Calculated properties

Compound	Space group	System	Method	Remark	Result
Mo₂N	I4₁/amd, tetragonal	Naᵢ defect	r2SCAN	not checked against measurements; the host's order may not be its lowest; the perfect host can distort, which makes this less sure; the ideal crystal is unstable in this method	solution energy of Na relative to bulk Na 6.27 eV
m-ZrO₂(001) (bare, reconstructed)	-	recoil ejection of Zr from the surface, kick along the outward normal to the Zr atom, which has 5 Zr-O bonds to the surface and lies 0.92 Å below the highest atom, 1.07 nm² cell at 0 K	r²SCAN molecular dynamics	not checked against measurements; the free atom's calculated spin isn't the real one's	estimated outward kinetic energy Ek retained by ZrO₂ after ejection by a recoil of 13.21 eV 1.17 eV; estimated outward kinetic energy Ek retained by ZrO₂ after ejection by a recoil of 14.58 eV 2.80 eV; estimated outward kinetic energy Ek retained by ZrO₂ after ejection by a recoil of 18.82 eV 6.85 eV; estimated outward kinetic energy Ek retained by ZrO₂ after ejection by a recoil of 31.36 eV 17.33 eV
1.5 O per nm² adsorbed on fully H-capped Ge(110) (one H on every topmost Ge)	-	removal of one surface atom as GeO(g), 1.36 nm² cell	RPBE//r²SCAN+rVV10	not checked against measurements; an upper bound	E_removal (easiest site found, any ligands from the surface) 2.48 eV
gas-phase oxidative addition Pt(acac)2 + N2H4 → Pt(acac)2(NH2)2	-	acac: acetylacetonate	transition-state theory with Eckart tunneling on r²SCAN-D4//ωB97X-D3(BJ)	the same calculation in ωB97M-V missed its lab check on rates; spin-contaminated; may be far slower at low pressure	log₁₀ of the rate coefficient in cm³ molecule⁻¹ s⁻¹ at 100 °C in the high-pressure limit -41.6; log₁₀ of the rate coefficient in cm³ molecule⁻¹ s⁻¹ at 200 °C in the high-pressure limit -35.7; log₁₀ of the rate coefficient in cm³ molecule⁻¹ s⁻¹ at 300 °C in the high-pressure limit -31.7; log₁₀ of the rate coefficient in cm³ molecule⁻¹ s⁻¹ at 400 °C in the high-pressure limit -29.0
wurtzite BeO	-	Cr_Be defect, charge -1, 5 unpaired electrons	PBEsol (partly with r²SCAN force constants) + T-matrix	not checked against measurements; the defect's scattering is probably a little low; a charged defect's resonance can depend on the cell's size; leaves out scattering by the defect's spin or reorientation	first (lowest) phonon-scattering resonance frequency, from phase shifts, whether sharp or broad 3.9 THz
amorphous Si3N4 with 4.3 NH2 and 4.3 NH per nm²	-	reaction NH2* + H2O2 → OOH* + NH3 (surface group's replacement), 1.16 nm² cell	r²SCAN+rVV10	not checked against measurements; its edge-sharing tetrahedra may be unusually reactive; one patch of a glass that a learned potential made	overall reaction energy ΔE (isolated reactants → isolated products) -0.52 eV; pre-desorption reaction energy E_rxn (vs. separated reactants) -0.85 eV; desorption energy E_des of the gaseous product 0.34 eV
Mo₂C	Pbcn, orthorhombic	Zn_C defect, rich limits set by the pure elements or spontaneous vacancies, ignoring other compounds	RPBE on r²SCAN geometries	not checked against measurements	solution energy of Zn under Mo-rich conditions, relative to bulk Zn 4.32 eV; solution energy of Zn under C-rich conditions, relative to bulk Zn 4.87 eV
bixbyite Y₂O₃	-	Fe_Y defect, on the Y site with 6 O neighbours at a mean 2.28 Å, net spin 3 μB at charge +2 and 4 μB at charge +1	r2SCAN	-	mass-weighted structural difference ΔQ = (Σ mi ΔR_i²)^½ between charge states +2 and +1 2.51 amu^½ Å; max. atomic displacement, +2/+1 0.33 Å
aqueous half-reaction [Cu(NH3)4(H2O)]³⁺ + H2O + e⁻ ⇌ [Cu(NH3)4(H2O)2]²⁺	-	-	r²SCAN-D4/SMD//B3LYP-D4 with no outer waters and a literature proton hydration energy	the same calculation in ωB97M-V/SMD missed its lab check; the method's mean absolute error on like measurements is 0.26 V	standard reduction potential vs. SHE 1.78 V
gas-phase reaction CoF2 + SiH4 → CoHF + SiH3F	-	-	CCSD(T)//PBE0-D3(BJ)	not checked against measurements; the program warned about an electronic state; oxidative addition wasn't searched	enthalpy of activation at 298 K (one step, relative to separated reactants) 16.8 kJ mol⁻¹
HfF₄(100) with one added HfF₄ unit	-	reaction Hf* + 4 F* + 2 CO(g) → HfF4(CO)2(g) at the added Hf atom (originally bonded to 6 F), 1.52 nm² cell	rev-vdW-DF2//r²SCAN+rVV10	not checked against measurements	total reaction energy per atom removed 0.89 eV
hydroxylated α-Al2O3(1-102), with 4.1 terminal OH and 4.1 bridging OH per nm²	-	C atom (in C3H9Si; bonded to 3 H and Si; one of 3 alike) of reacted SiMe3Cl (split into C3H9Si (on O) and Cl (on Al)), coverage 0.82 per nm²	r²SCAN+rVV10	other products may be lower	C–H bond length 1.09 Å; C–Si bond length 1.86 Å; Δz above the uppermost heavy atom of the adsorbate-free surface 3.0 Å